DFT results

crystal, symmetry, system, functional, result
MoTiC, "R3m, rhombohedral", -, DFT (PBE), lattice constant a 3.050 Å; lattice constant c 14.30 Å; density 6.737 g/cm³; mean distance to the nearest neighbour 2.107 Å
Rh12Gd2As7, "P-3, trigonal", -, PBE+U, lattice constant a 9.971 Å; lattice constant c 3.940 Å
Ni6CoMn, "Pmm2, orthorhombic", +1% strain applied along the [010] axis, DFT (PBEsol), lattice constant a 4.002 Å; lattice constant b 4.985 Å; lattice constant c 4.271 Å; density 9.084 g/cm³; mean distance to the nearest neighbour 2.449 Å; shortest distance from Ni to its first shell of neighbours 2.434 Å
ZrSi2O6, "C222, orthorhombic", -1% strain applied along the [010] axis, DFT (PBEsol), lattice constant a 5.194 Å; lattice constant b 9.820 Å; lattice constant c 6.046 Å; density 2.621 g/cm³; mean distance to the nearest neighbour 1.659 Å; shortest distance from Zr to its first shell of neighbours 1.946 Å
ordered Hf0.5Ti0.5SSe, -, nanosheet, DFT (PBEsol), lattice constant a 3.527 Å; lattice constant b 6.117 Å; mean distance to the nearest neighbour 2.488 Å; height between the outermost atoms 3.251 Å; shortest distance from Se to its first shell of neighbours 2.560 Å; longest distance from Se to its first shell of neighbours 2.631 Å
In4PAs2Sb, Pm, -3% uniaxial strain along [010], DFT-LDA, lattice constant a 6.179 Å; lattice constant b 4.174 Å; lattice constant c 8.640 Å; density 5.676 g/cm³; mean distance to the nearest neighbour 2.590 Å; shortest distance from In to its first shell of neighbours 2.544 Å
Ti2ZrSr3O9, "P4/mmm, tetragonal", under biaxial strain of +1.5% in the (001) plane, DFT (PBE), lattice constant a 4.099 Å; lattice constant c 11.93 Å; density 4.920 g/cm³; mean distance to the nearest neighbour 2.155 Å; shortest distance from O to its first shell of neighbours 1.914 Å; longest distance from O to its first shell of neighbours 2.112 Å
Rb2CsScF6, I4/m, -, r2SCAN meta-GGA, lattice constant a 6.497 Å; lattice constant c 9.703 Å; density 3.753 g/cm³; mean distance to the nearest neighbour 2.273 Å; shortest distance from Rb to its first shell of neighbours 2.860 Å; longest distance from Rb to its first shell of neighbours 2.860 Å